Simulation summary

A dilute Cu impurity in AlB₂ in No. 191 was studied in r2SCAN meta-GGA (remark: it replaces Al), where its enthalpy of solution at saturation equals 1.08 eV and its volume change of the host lattice equals -0.4 Å³ per solute atom.
Within r2SCAN+rVV10, a (010)-oriented surface of C₁₆H₁₇ClO₂Sn in No. 9 (top layer H, then H (out of HC), C₂Cl (out of HC₄Cl), H (out of H₂C), C (out of HC₂), HC, HC, HC (out of HC₂), HC (out of H₂C), O, H, HC₂ (out of HC₄Cl), H₃C, C (out of HC), H and Sn) is found to have a shift of the outer H atoms toward the vacuum, relative to the slab midplane of -0.05 Å.
Within r2SCAN meta-GGA, a random substitutional alloy of NiₓCo₁₋ₓSi₂ (x = 0.238) in No. 225 is found to have a heat of mixing of -29.9 meV atom⁻¹, a mixing enthalpy interaction parameter of -0.495 eV per shared site, a ρ_calc of 5.07 g/cc and a (V − V_Vegard)/V_Vegard of -0.5 %.
A missing oxygen atom (V_{O}) in Bi₂WO₆ in No. 41 (site 8b at 0.23 0.25 0.71) was studied in DD-RSH-CAM (remark: further charges may be stable; By its imaginary polar vibration the perfect crystal would distort at 0 K, and these numbers are for the undistorted form), where its transition level ε(2+/0) measured from the VBM equals 3.13 eV and its transition level ε(2+/0) measured down from the CBM equals 0.79 eV.
S on F's site in KBi4F13 in I-4 (site 8g at 0.12 0.77 0.28) was studied in r2SCAN with HSE06 band edges (remark: further charges may be stable), where its FWHM at room temperature of the luminescence from electron capture by a centre of charge 0 equals 0.66 eV.
Within r2SCAN meta-GGA, a neutral missing yttrium atom (V_{Y}) in Y₄SiSe₃ in No. 139 (site 4e at 0 0 0.24, Y-rich) is found to have a formation energy before relaxation of 1.94 eV.
A dilute Pt solute in D03 Fe3Co in Fm-3m was studied in r2SCAN meta-GGA (remark: it replaces Co; with a chemical potential of -0.46 eV for the replaced atom), where its ΔH_sol (elemental solute reference) equals -0.87 eV.
The (001) surface of MgTaIr2 in I4/mmm (ending in half a plane of MgTa over 2 Ir) was studied in r2SCAN meta-GGA, where its mean tensile surface stress (τ_11 + τ_22)/2 equals 0.3 N/m.
Within r2SCAN meta-GGA, the (10-10) surface of ScRh3Ga2 in P-3m1 (ending in RhGa over ScRh) is found to have a surface energy γ of 1.91 J/m2.
Within r2SCAN meta-GGA, a (10-10)-oriented surface of TmCuSi in No. 194 (top layer half a layer of Tm, then CuSi) is found to have a surface energy γ of 2.06 J/m2.
A titanium self-interstitial (Tiᵢ) in Zr₅Ti₇O₂₄ in No. 7 was studied in DD-RSH-CAM, where its transition level ε(4+/3+) measured from the VBM equals 4.11 eV, its transition level ε(4+/3+) measured down from the CBM equals 1.67 eV, its transition level ε(3+/2+) measured from the VBM equals 4.13 eV, its transition level ε(3+/2+) measured down from the CBM equals 1.66 eV, its transition level ε(2+/+) measured from the VBM equals 4.45 eV and its transition level ε(2+/+) measured down from the CBM equals 1.34 eV.
A (101)-oriented surface of CaIn in No. 139 (top layer Ca, then Ca and 2 In) was studied in r2SCAN meta-GGA, where its surface energy γ equals 0.67 J/m2.
Antisite gallium on the strontium sublattice (Ga_{Sr}) in Sr₃Ga₂O₆ in No. 139 (site 2a at 0 0 0) was studied in HSE06 hybrid DFT, where its transition level ε(+/0) measured from the VBM equals 2.83 eV and its transition level ε(+/0) measured down from the CBM equals 0.02 eV.
F on I's site in Re6Se7I4 in R3c (site 18b at 0.07 0.4 0.95) was studied in r2SCAN+rVV10 with HSE06 band edges, where its no. of unpaired e⁻ (charge 0) equals 0.00 and its no. of unpaired e⁻ (charge -1) equals 1.
Within r2SCAN+rVV10, the (100) surface of Ba2Sr2Bi2O in I4/mmm (ending in Ba2Sr2Bi2O over Ba2Sr2Bi2O) is found to have a WF of 2.86 eV.
Within r2SCAN+rVV10 with HSE06 band edges, a titanium atom occupying a germanium lattice site (Ti_{Ge}) in α-GeTe (in the growth that favours it most) is found to have a defect formation enthalpy with the Fermi energy at midgap of 1.43 eV.